With transition-state theory with Eckart tunneling on CCSD(T)//ωB97X-D3(BJ), we obtain for the gas-phase abstraction SiH(CH3)3 + CH3 → SiH(CH2)(CH3)2 + CH4 (remark: this method's rates of abstraction were about tenfold off measurements) a log10(k_∞/cm³ molecule⁻¹ s⁻¹) at 100 °C of -19.0, a log10(k_∞/cm³ molecule⁻¹ s⁻¹) at 200 °C of -17.8, a log10(k_∞/cm³ molecule⁻¹ s⁻¹) at 300 °C of -17.0 and a log10(k_∞/cm³ molecule⁻¹ s⁻¹) at 400 °C of -16.3. Calculations on V_O-In_Zn in zinc oxide (ZnO) (net spin moment: 0 μB for charge +3, 1 μB for charge +2, metastable defect configuration for charge +3) with HSE06 + one-dimensional multiphonon theory (remark: one charge is never the lowest (negative U); the pair isn't bound at some charges; one vibration describes it poorly; the repulsion is overstated; such values missed their lab check badly, and real capture can be far faster) yield a hole-capture cross section of the +2 charge state at room temperature, direct multiphonon process of 4.1e-22 cm², a hole-capture cross section of the +2 charge state at 150 K, direct multiphonon process of 1.1e-24 cm², a hole-capture cross section of the +2 charge state at 450 K, direct multiphonon process of 5.3e-21 cm², a direct multiphonon hole capture coefficient at room temperature for the defect in charge state +2 of 3.6e-15 cm³/s and an activation energy of the hole capture cross section near 300 K for charge state +2 of 0.18 eV. With ωB97X-D3(BJ), we obtain for gaseous Ti(C5Me5)H3⁻ (doublet, anion of: trihydrido(pentamethylcyclopentadienyl)titanium) a θ_min(H–Ti–H) of 100 ° and a widest H–Ti–H angle of 110 °. Calculations on (Mg, W) co-doped SrHfO3 perovskite (1 Mg and 1 W on Hf sites per 8 f.u.) (stress-free P-1 structure, most stable ordering found, pseudocubic frame with a ≤ b ≤ c) with PBEsol on r²SCAN+rVV10 geometries (remark: not checked against measurements) yield an avg. Sr Born effective charge (BEC, aa component) of 2.54 e, an average Z*_bb(Sr) of 2.55 e, a mean cc component of the Born effective charge tensor of Sr of 2.52 e, an avg. Hf Born effective charge (BEC, aa component) of 5.69 e, an average Z*_bb(Hf) of 5.69 e and a mean cc component of the Born effective charge tensor of Hf of 5.74 e. With HSE06, we obtain for S on Si's site next to Sn on Si's site in diamond cubic Si (space group Fd-3m) (in its lowest form at each charge) a relaxation volume of the defect with charge +1, electron chemical potential at the VBM of 10.8 Å³, a V_rel (q = +1, E_F = CBM) of 7.9 Å³, a strain derivative of the defect formation energy, dE_f/dε, for biaxial tension in the (001) plane, q = +1, E_F at the VBM of -83 meV/%, a lowest slope of formation energy vs. tensile strain among defect orientations, uniaxial stress along [110], charge +1, Fermi level at the valence band maximum of -47 meV/% and a strain coefficient of the formation energy (tension positive) for uniaxial loading along [110] with free lateral relaxation, most positive over orientations, charge +1, Fermi level at E_V of -31 meV/%. With r2SCAN, we obtain for Mn diffusion along the coincidence interface of Rh(111) with Al-terminated α-Al2O3(0001) (3:1 lattice match, 30° rotation, strains of -2.2% and -2.2% in Al2O3) (remark: this method missed its lab check; an idealized interface; the cell's two interfaces act on each other across the thin layer) an E_m of the substitutional Mn–Rh vacancy pair along [-101] of 1.63 eV, an E_m of the substitutional Mn–Rh vacancy pair along [1-21] of 1.63 eV, an activation energy for migration of the Mn interstitial or interstitialcy along [-101] of 1.52 eV and an activation energy for migration of the Mn interstitial or interstitialcy along [1-21] of 1.52 eV. With r²SCAN molecular dynamics, we obtain for the recoil ejection of Al from the surface of initially bare Al(110), then modified (added O: 6.7 per nm²) (kick along the outward normal to the Al atom, which has 7 Al-Al and 4 Al-O bonds to the surface and lies 1.75 Å below the highest atom, 0.90 nm² cell at 0 K, one trajectory after a recoil of 8.683 eV) a backward pull on the Al atom 67.09 fs into the trajectory of 1.03 eV/Å, a backward pull on the Al atom 84.18 fs into the trajectory of 0.45 eV/Å and a backward pull on the Al atom 99.18 fs into the trajectory of 0.27 eV/Å. With HISS, we obtain for interstitial O in amorphous In-Ga-Zn-O with an In:Ga:Zn atomic ratio of 2:1:3 (at a site where it rests at charge 0 as a peroxide ion, with O bonded to Zn at 1.98 Å, Zn at 2.06 Å, Zn at 2.07 Å, and O bonded to Zn at 1.92 Å, In at 2.20 Å, Fermi level at the conduction band minimum, against ½O2) (remark: a learned potential made the glass; not checked against measurements, and a related check on crystals missed; one site in one model) a formation energy in charge state 0 of 0.48 eV and a formation energy in charge state -2 of -1.83 eV. Calculations on the reaction MoO2(acac)2* → MoO2(acac)* + acac* on Mo(110) precovered with 1.7 acac per nm² (1.75 nm² cell, acac: acetylacetonate) with rev-vdW-DF2 (remark: the layer rearranges into a higher form than its reference, and a lower one may exist; the search may have missed a lower arrangement of the layer) yield a Mo-O bond length in the transition state (breaking bond) of 2.45 angstrom, a magnitude of the imaginary vibrational wavenumber at the saddle point, slab kept rigid of 32 cm-1, a Bader charge on the adsorbate in the transition state (net) of -3.04 e and a ΔE_ZPE‡ for the forward reaction of -0.07 eV. With HSE06, we obtain for F_i-Ga_Zr in monoclinic ZrO2 (space group P2_1/c, #14) (lowest-energy configuration for each charge state) (remark: not checked against measurements) a (0/2−) charge transition level above the VBM of 2.10 eV, a pressure coefficient of ε(0/-2) − E_V of -17 meV/GPa and a pressure coefficient of E_C − ε(0/-2) of 14 meV/GPa. With r²SCAN on HSE06 geometries, we obtain for Cr on Si's site in Si2N2O (space group Cmc21) (charge -1, spin 3/2, about C1 symmetry, nucleus: Cr with 1 O at 1.84 Å and 3 N at 1.91 to 1.92 Å, part of the defect and with the most spin) (remark: not checked against measurements) a ⁵³Cr quadrupolar coupling constant C_Q of 32.9 MHz. Calculations on atomic Cl adsorbed on Ru/Si-terminated CsCl-type RuSi(110) precovered with 6.2 CO per nm² (0.97 nm² of surface per periodic cell) with optB88-vdW//rev-vdW-DF2 (remark: the same calculation in rev-vdW-DF2 missed its lab check on clean surfaces; the surface itself rearranges) yield an E_ads (negative if bound) of -3.11 eV and an E_ads − E_ads(clean surface), positive if weaker of -0.12 eV.